When cleavage of one Mo–(CH3)3CN bond in adsorbed Mo((CH3)3CN)2(N(CH3)2)2 to give Mo((CH3)3CN)(N(CH3)2)2* + (CH3)3CN* on the Mo(321) slab precovered by 9.0 NH species per nm² (1.67 nm² cell) is calculated with harmonic transition-state theory on RPBE//rev-vdW-DF2 (remark: the layer rearranges into a higher form than its reference, and a lower one may exist; it may split as it lands; the barrier may be far too high, as the path may not begin at the reactant's lowest pose; the search may have missed a lower arrangement of the layer; DFT didn't follow the whole path; may be too fast, as any rise to the separated fragments isn't counted; the reactant is unbound in this method, so this means little), the decadic logarithm of the forward rate coefficient in s⁻¹ at 200 °C is -20.9, the decadic logarithm of the forward rate coefficient in s⁻¹ at 300 °C is -15.1 and the decadic logarithm of the forward rate coefficient in s⁻¹ at 400 °C is -11.0. We ran harmonic transition-state theory on r2SCAN+rVV10//rev-vdW-DF2 on the CH3C(O)2CHC(O)O* + O* → CH3C(O)2CC(O)O* + OH* step on the (100) surface of Rh (remark: the same calculation in rev-vdW-DF2 missed its lab check on barriers) and found that its log10 of the forward reaction rate per site in s⁻¹ at unit coverages and 200 °C is -5.5, its log10 of the forward reaction rate per site in s⁻¹ at unit coverages and 300 °C is -2.3, its log10 of the forward reaction rate per site in s⁻¹ at unit coverages and 400 °C is 0.0 and its common logarithm of the rate constant of the back reaction in s⁻¹ per site, at 300 °C and unit coverages is -1.5. We ran harmonic transition-state theory on r2SCAN+rVV10//rev-vdW-DF2 on the reaction Ir(EtCp)(chd)* → Ir(EtCp)* + chd* on Ir(211) precovered with 7.7 CO per nm² (1.82 nm² cell, chd: 1,3-cyclohexadiene) (remark: the same calculation in rev-vdW-DF2 missed its lab check on clean surfaces' barriers; an adsorbate's ring lies on the surface, and has nearly left its metal; the barrier may be far too high, as the path may not begin at the reactant's lowest pose; the saddle has no imaginary mode on a rigid slab; may be too fast, as any rise to the separated fragments isn't counted) and found that its decadic logarithm of the forward rate coefficient in s⁻¹ at 200 °C is -3.1, its decadic logarithm of the forward rate coefficient in s⁻¹ at 300 °C is 0.0 and its decadic logarithm of the forward rate coefficient in s⁻¹ at 400 °C is 2.1. When the reaction Al(acac)Cl* → AlCl* + acac* on Al-terminated Ni2Al3(10-11) (acac: acetylacetonate) is calculated with harmonic transition-state theory on rev-vdW-DF2 (remark: this method missed its lab check on barriers; no saddle was found on the path), the decadic logarithm of the forward rate coefficient in s⁻¹ at 200 °C is 2.5, the decadic logarithm of the forward rate coefficient in s⁻¹ at 300 °C is 4.6, the decadic logarithm of the forward rate coefficient in s⁻¹ at 400 °C is 6.1 and the common logarithm of the rate constant of the back reaction in s⁻¹ per site, at 300 °C and unit coverages is 5.7. When the surface reaction SiI2CH3* → CH3* + SiI2* on the Si termination of HfSi(210) indexed with b < c < a is calculated with harmonic transition-state theory on RPBE//rev-vdW-DF2 (remark: only an estimate, as no saddle converged), the decadic logarithm of the forward rate coefficient in s⁻¹ at 200 °C is -9.4, the decadic logarithm of the forward rate coefficient in s⁻¹ at 300 °C is -5.4, the decadic logarithm of the forward rate coefficient in s⁻¹ at 400 °C is -2.6 and the common logarithm of the rate constant of the back reaction in s⁻¹ per site, at 300 °C and unit coverages is 2.1. When the reaction Ru(dmbd)(CO)3* + O* → Ru(CH3C(CH)C(CH2)CH3)(CO)3* + OH* on Ru(10-15) (dmbd: 2,3-dimethylbutadiene) is calculated with harmonic transition-state theory on rev-vdW-DF2 (remark: this method missed its lab check on barriers; the barrier may be far too high, as the path may not begin at the reactant's lowest pose), the log10 of the forward reaction rate per site in s⁻¹ at unit coverages and 200 °C is -3.5, the log10 of the forward reaction rate per site in s⁻¹ at unit coverages and 300 °C is -0.5, the log10 of the forward reaction rate per site in s⁻¹ at unit coverages and 400 °C is 1.6 and the common logarithm of the rate constant of the back reaction in s⁻¹ per site, at 300 °C and unit coverages is -5.1. When the reaction cyclo[CH(SiH3)CHCHCHCH]* → (Cp)* + SiH3* on Si-terminated ZrSi2(021) (axes c < a < b) is calculated with harmonic transition-state theory on r2SCAN+rVV10//rev-vdW-DF2 (remark: the same calculation in rev-vdW-DF2 missed its lab check on barriers), the decadic logarithm of the forward rate coefficient in s⁻¹ at 200 °C is 2.1, the decadic logarithm of the forward rate coefficient in s⁻¹ at 300 °C is 4.0, the decadic logarithm of the forward rate coefficient in s⁻¹ at 400 °C is 5.2, the common logarithm of the rate constant of the back reaction in s⁻¹ per site, at 300 °C and unit coverages is -3.0 and the log10 of the reaction probability per incident gas molecule at 300 °C is -1.0. When the reaction CHCHCH* → C2H2* + CH* on Co/Si-terminated CoSi2(110) is calculated with harmonic transition-state theory on RPBE//rev-vdW-DF2 (remark: the barrier may be too low, as DFT didn't follow the whole path; a much lower path may exist), the decadic logarithm of the forward rate coefficient in s⁻¹ at 200 °C is -9.2, the decadic logarithm of the forward rate coefficient in s⁻¹ at 300 °C is -5.2, the decadic logarithm of the forward rate coefficient in s⁻¹ at 400 °C is -2.4 and the common logarithm of the rate constant of the back reaction in s⁻¹ per site, at 300 °C and unit coverages is 0.8. We ran harmonic transition-state theory on r2SCAN+rVV10//rev-vdW-DF2 on the reaction Mo(cyclo[CCHCHCHCH])* → Mo* + cyclo[CCHCHCHCH]* on Mo/Si-terminated tetragonal MoSi2(110) (remark: the same calculation in rev-vdW-DF2 missed its lab check on barriers; DFT didn't follow the whole path) and found that its decadic logarithm of the forward rate coefficient in s⁻¹ at 200 °C is -10.7, its decadic logarithm of the forward rate coefficient in s⁻¹ at 300 °C is -6.7, its decadic logarithm of the forward rate coefficient in s⁻¹ at 400 °C is -3.9 and its common logarithm of the rate constant of the back reaction in s⁻¹ per site, at 300 °C and unit coverages is 7.1. When the reaction Al(CH3CH(CH2)CH3)* → Al* + CH3CH(CH2)CH3* on Al/Cu-terminated η2-CuAl(001) (axes b < c < a) is calculated with harmonic transition-state theory on r2SCAN+rVV10//rev-vdW-DF2 (remark: the same calculation in rev-vdW-DF2 missed its lab check on barriers; the barrier may be too low, as DFT didn't follow the whole path), the decadic logarithm of the forward rate coefficient in s⁻¹ at 200 °C is 8.4, the decadic logarithm of the forward rate coefficient in s⁻¹ at 300 °C is 9.1, the decadic logarithm of the forward rate coefficient in s⁻¹ at 400 °C is 9.6 and the common logarithm of the rate constant of the back reaction in s⁻¹ per site, at 300 °C and unit coverages is 7.6. We ran harmonic transition-state theory on rev-vdW-DF2 on *SiF3CH3 → *SiF2CH3 + *F on the Si/Ti-terminated Ti5Si3(0001) facet (remark: this method missed its lab check on barriers; the program warned about an electronic state) and found that its decadic logarithm of the forward rate coefficient in s⁻¹ at 200 °C is 12.3, its decadic logarithm of the forward rate coefficient in s⁻¹ at 300 °C is 12.3, its decadic logarithm of the forward rate coefficient in s⁻¹ at 400 °C is 12.4, its common logarithm of the rate constant of the back reaction in s⁻¹ per site, at 300 °C and unit coverages is -1.2 and its log10 of the reaction probability per incident gas molecule at 300 °C is 0.0. We ran harmonic transition-state theory on optB88-vdW//rev-vdW-DF2 on Si2Cl6* → 2 SiCl3* on mixed Ni/Si-terminated NiSi(111) with 1.7 CH2CHCH2/nm² preadsorbed (1.16 nm² cell) (remark: the same calculation in rev-vdW-DF2 missed its lab check on clean surfaces' barriers; the layer rearranges into a higher form than its reference, and a lower one may exist; DFT didn't follow the whole path; may be too fast, as any rise to the separated fragments isn't counted) and found that its decadic logarithm of the forward rate coefficient in s⁻¹ at 200 °C is -0.6, its decadic logarithm of the forward rate coefficient in s⁻¹ at 300 °C is 1.6, its decadic logarithm of the forward rate coefficient in s⁻¹ at 400 °C is 3.2 and its log₁₀ of the reaction probability per gas-surface collision at 300 °C, without blocking by the layer is -8.5. We ran harmonic transition-state theory on optB88-vdW//rev-vdW-DF2 on the reaction Ti(N(CH3)2)4* → Ti(CH3NCH2)(N(CH3)2)3* + H* on Si-terminated C54-TiSi2(111) precovered with 13.2 H per nm² (1.82 nm² cell) (remark: the same calculation in rev-vdW-DF2 missed its lab check on clean surfaces' barriers; the surface itself rearranges; the layer rearranges into a lower form than its reference; the layer has a lower arrangement that the search missed; counts from the reactant's rearranged layer; the search may have missed a lower arrangement of the layer; may include a further rebuilding of the surface; may be too fast, as any rise to the separated fragments isn't counted) and found that its decadic logarithm of the forward rate coefficient in s⁻¹ at 200 °C is -4.8, its decadic logarithm of the forward rate coefficient in s⁻¹ at 300 °C is -2.2 and its decadic logarithm of the forward rate coefficient in s⁻¹ at 400 °C is -0.4. When the elementary step HI* → H* + I* on the Al-terminated Al3Ti(110) surface bearing 6.4 pre-adsorbed I per nm² (1.4 nm² cell) is calculated with harmonic transition-state theory on optB88-vdW//rev-vdW-DF2 (remark: the same calculation in rev-vdW-DF2 missed its lab check on clean surfaces' barriers; the layer has a lower arrangement that the search missed; may be too fast, as any rise to the separated fragments isn't counted), the decadic logarithm of the forward rate coefficient in s⁻¹ at 200 °C is 4.8, the decadic logarithm of the forward rate coefficient in s⁻¹ at 300 °C is 6.1, the decadic logarithm of the forward rate coefficient in s⁻¹ at 400 °C is 7.0 and the log₁₀ of the reaction probability per gas-surface collision at 300 °C, without blocking by the layer is -5.9. We ran harmonic transition-state theory on rev-vdW-DF2 on the reaction Hf(NH3)CpCl3* → Hf(NH2)CpCl3* + H* on Hf/N-terminated HfN(100) (remark: this method missed its lab check on barriers; an adsorbate's ring lies on the surface, and has nearly left its metal; the barrier may be far too high, as the path may not begin at the reactant's lowest pose) and found that its decadic logarithm of the forward rate coefficient in s⁻¹ at 200 °C is -7.0, its decadic logarithm of the forward rate coefficient in s⁻¹ at 300 °C is -3.7 and its decadic logarithm of the forward rate coefficient in s⁻¹ at 400 °C is -1.3. When the surface reaction CH3NH* → CH3N* + H* over θ-CuAl2(101) (Al/Cu termination) is calculated with harmonic transition-state theory on optB88-vdW//rev-vdW-DF2 (remark: the same calculation in rev-vdW-DF2 missed its lab check on barriers), the decadic logarithm of the forward rate coefficient in s⁻¹ at 200 °C is 1.1, the decadic logarithm of the forward rate coefficient in s⁻¹ at 300 °C is 3.2, the decadic logarithm of the forward rate coefficient in s⁻¹ at 400 °C is 4.7 and the common logarithm of the rate constant of the back reaction in s⁻¹ per site, at 300 °C and unit coverages is 1.9. When the surface reaction Si3H8(a) → SiH3SiH2SiH2(a) + H(a) on the Si termination of NbSi2(10-12) in the presence of 13.7 preadsorbed Si atoms per nm² (1.53 nm² cell) is calculated with harmonic transition-state theory on RPBE//rev-vdW-DF2 (remark: the layer has a lower arrangement that the search missed; the reactant is unbound in this method, so this means little), the decadic logarithm of the forward rate coefficient in s⁻¹ at 200 °C is 4.0, the decadic logarithm of the forward rate coefficient in s⁻¹ at 300 °C is 5.3 and the decadic logarithm of the forward rate coefficient in s⁻¹ at 400 °C is 6.3. When the SiH3CH3* → SiH2CH3* + H* step on Co/Si-terminated CoSi(100) carrying 3.2 preadsorbed N,N'-dimethylacetamidinate (Me-amd) ligands per nm² (1.56 nm² cell, Me-amd: N,N'-dimethylacetamidinate) is calculated with harmonic transition-state theory on optB88-vdW//rev-vdW-DF2 (remark: the same calculation in rev-vdW-DF2 missed its lab check on clean surfaces' barriers; it may split as it lands; the layer has a lower arrangement that the search missed), the decadic logarithm of the forward rate coefficient in s⁻¹ at 200 °C is 5.2, the decadic logarithm of the forward rate coefficient in s⁻¹ at 300 °C is 6.5 and the decadic logarithm of the forward rate coefficient in s⁻¹ at 400 °C is 7.5. We ran harmonic transition-state theory on rev-vdW-DF2 on the reaction Si3H8* → SiH3SiH2SiH2* + H* on Si-terminated TaSi2(10-12) precovered with 9.2 Cl per nm² (1.53 nm² cell) (remark: this method missed its lab check on clean surfaces' barriers; the surface itself rearranges; an adsorbed state may be short-lived; it may split as it lands; the layer has a lower arrangement that the search missed; the layer rearranges into a higher form than its reference, and a lower one may exist; may include a further rebuilding of the surface; the layer is metastable; getting through the layer probably has a higher barrier) and found that its decadic logarithm of the forward rate coefficient in s⁻¹ at 200 °C is 1.3, its decadic logarithm of the forward rate coefficient in s⁻¹ at 300 °C is 2.9 and its decadic logarithm of the forward rate coefficient in s⁻¹ at 400 °C is 4.1. We ran harmonic transition-state theory on rev-vdW-DF2 on the elementary step OH* → H* + O* on the Si-terminated Mo3Si(110) surface bearing 11.8 pre-adsorbed O per nm² (1.35 nm² cell) (remark: this method missed its lab check on clean surfaces' barriers; the surface itself rearranges; the layer has a lower arrangement that the search missed; the layer rearranges into a higher form than its reference, and a lower one may exist) and found that its decadic logarithm of the forward rate coefficient in s⁻¹ at 200 °C is -1.3, its decadic logarithm of the forward rate coefficient in s⁻¹ at 300 °C is 1.1 and its decadic logarithm of the forward rate coefficient in s⁻¹ at 400 °C is 2.8. When the reaction Al(C2H5)(Cp)* → Al(C2H5)* + (Cp)* on Al-terminated D023-ZrAl3(110) is calculated with harmonic transition-state theory on rev-vdW-DF2 (remark: this method missed its lab check on barriers; no saddle, as the path falls straight to the products), the decadic logarithm of the forward rate coefficient in s⁻¹ at 200 °C is 13.0, the decadic logarithm of the forward rate coefficient in s⁻¹ at 300 °C is 13.1, the decadic logarithm of the forward rate coefficient in s⁻¹ at 400 °C is 13.1 and the common logarithm of the rate constant of the back reaction in s⁻¹ per site, at 300 °C and unit coverages is 10.2. We ran harmonic transition-state theory on optB88-vdW//rev-vdW-DF2 on MoOBr* dissociation to MoBr* and O* on the Mo/N termination of β-Mo2N(001) (remark: the same calculation in rev-vdW-DF2 missed its lab check on barriers) and found that its decadic logarithm of the forward rate coefficient in s⁻¹ at 200 °C is -4.7, its decadic logarithm of the forward rate coefficient in s⁻¹ at 300 °C is -1.6, its decadic logarithm of the forward rate coefficient in s⁻¹ at 400 °C is 0.6 and its common logarithm of the rate constant of the back reaction in s⁻¹ per site, at 300 °C and unit coverages is 8.5. When *CHCHCHCHCH → *CHCHCHCHC + *H on the Al/Ru-terminated RuAl(110) facet is calculated with harmonic transition-state theory on optB88-vdW//rev-vdW-DF2 (remark: the same calculation in rev-vdW-DF2 missed its lab check on barriers), the decadic logarithm of the forward rate coefficient in s⁻¹ at 200 °C is 13.0, the decadic logarithm of the forward rate coefficient in s⁻¹ at 300 °C is 13.1, the decadic logarithm of the forward rate coefficient in s⁻¹ at 400 °C is 13.1 and the common logarithm of the rate constant of the back reaction in s⁻¹ per site, at 300 °C and unit coverages is 6.3. We ran harmonic transition-state theory on optB88-vdW//rev-vdW-DF2 on PH2* → PH* + H* on the Si-terminated Mo5Si3(110) surface (remark: the same calculation in rev-vdW-DF2 missed its lab check on barriers; the barrier may be too low, as DFT didn't follow the whole path) and found that its decadic logarithm of the forward rate coefficient in s⁻¹ at 200 °C is 3.5, its decadic logarithm of the forward rate coefficient in s⁻¹ at 300 °C is 5.2, its decadic logarithm of the forward rate coefficient in s⁻¹ at 400 °C is 6.5 and its common logarithm of the rate constant of the back reaction in s⁻¹ per site, at 300 °C and unit coverages is 6.0. We ran harmonic transition-state theory on RPBE//rev-vdW-DF2 on PF2(ads) → PF(ads) + F(ads) on the Pt(111) surface and found that its decadic logarithm of the forward rate coefficient in s⁻¹ at 200 °C is -0.3, its decadic logarithm of the forward rate coefficient in s⁻¹ at 300 °C is 2.0, its decadic logarithm of the forward rate coefficient in s⁻¹ at 400 °C is 3.6 and its common logarithm of the rate constant of the back reaction in s⁻¹ per site, at 300 °C and unit coverages is 10.4. We ran harmonic transition-state theory on r2SCAN+rVV10//rev-vdW-DF2 on Al(N(CH3)2)F2* → AlF2* + N(CH3)2* on the Al-terminated NiAl(100) surface (remark: the same calculation in rev-vdW-DF2 missed its lab check on barriers) and found that its decadic logarithm of the forward rate coefficient in s⁻¹ at 200 °C is 3.5, its decadic logarithm of the forward rate coefficient in s⁻¹ at 300 °C is 5.3, its decadic logarithm of the forward rate coefficient in s⁻¹ at 400 °C is 6.6, its common logarithm of the rate constant of the back reaction in s⁻¹ per site, at 300 °C and unit coverages is 7.5 and its log10 of the reaction probability per incident gas molecule at 300 °C is 0.0. When the reaction CN* → C* + N* on Al/Co-terminated CoAl(110) precovered with 3.3 I per nm² (0.91 nm² cell) is calculated with harmonic transition-state theory on r2SCAN+rVV10//rev-vdW-DF2 (remark: the same calculation in rev-vdW-DF2 missed its lab check on clean surfaces' barriers; the slab's lower magnetic state isn't used), the decadic logarithm of the forward rate coefficient in s⁻¹ at 200 °C is -13.7, the decadic logarithm of the forward rate coefficient in s⁻¹ at 300 °C is -9.2, the decadic logarithm of the forward rate coefficient in s⁻¹ at 400 °C is -6.0 and the common logarithm of the rate constant of the back reaction in s⁻¹ per site, at 300 °C and unit coverages is -6.8. When the reaction H2* → 2 H* on Ru/Si-terminated CsCl-type RuSi(110) precovered with 14.4 Si per nm² (0.97 nm² cell) is calculated with harmonic transition-state theory on RPBE//rev-vdW-DF2, the decadic logarithm of the forward rate coefficient in s⁻¹ at 200 °C is -0.4, the decadic logarithm of the forward rate coefficient in s⁻¹ at 300 °C is 1.3, the decadic logarithm of the forward rate coefficient in s⁻¹ at 400 °C is 2.6 and the log10 of the reaction probability per incident gas molecule at 300 °C is -11.0. When the transfer of one chlorine atom from Al(CH3)2Cl* to the surface, leaving Al(CH3)2*, on F-modified IrAl(110) (Al/Ir-terminated, 9.8 preadsorbed F/nm²) (1.02 nm² cell) is calculated with harmonic transition-state theory on optB88-vdW//rev-vdW-DF2 (remark: the same calculation in rev-vdW-DF2 missed its lab check on clean surfaces' barriers; the surface itself rearranges; the layer rearranges into a higher form than its reference, and a lower one may exist; an adsorbed state may be short-lived; it may split as it lands; the layer has a lower arrangement that the search missed; the saddle has no imaginary mode on a rigid slab; the search may have missed a lower arrangement of the layer; may include a further rebuilding of the surface; may be too fast, as any rise to the separated fragments isn't counted), the decadic logarithm of the forward rate coefficient in s⁻¹ at 200 °C is 11.7, the decadic logarithm of the forward rate coefficient in s⁻¹ at 300 °C is 11.8 and the decadic logarithm of the forward rate coefficient in s⁻¹ at 400 °C is 11.8. When the reaction Ta(NH3)(Cp)* → Ta(Cp)* + NH3* on N-terminated ε-TaN(10-11) is calculated with harmonic transition-state theory on r2SCAN+rVV10//rev-vdW-DF2 (remark: the same calculation in rev-vdW-DF2 missed its lab check on barriers; the barrier may be far too high, as the path may not begin at the reactant's lowest pose), the decadic logarithm of the forward rate coefficient in s⁻¹ at 200 °C is 4.6, the decadic logarithm of the forward rate coefficient in s⁻¹ at 300 °C is 6.4, the decadic logarithm of the forward rate coefficient in s⁻¹ at 400 °C is 7.7 and the common logarithm of the rate constant of the back reaction in s⁻¹ per site, at 300 °C and unit coverages is 0.5. When the surface reaction between NiCl2* and Si(CH3)3* giving NiCl* and SiCl(CH3)3* on nickel (111) is calculated with harmonic transition-state theory on RPBE//rev-vdW-DF2 (remark: only an estimate, as no saddle converged), the log10 of the forward reaction rate per site in s⁻¹ at unit coverages and 200 °C is -6.1, the log10 of the forward reaction rate per site in s⁻¹ at unit coverages and 300 °C is -3.0, the log10 of the forward reaction rate per site in s⁻¹ at unit coverages and 400 °C is -0.8 and the common logarithm of the rate constant of the back reaction in s⁻¹ per site, at 300 °C and unit coverages is -0.5.